Calculated properties

| formula | space group | theory | calculated min. direct gap [eV] |
|---|---|---|---|
| W3Se2Te4 | P-6m2 | HSEsol | 0.725 |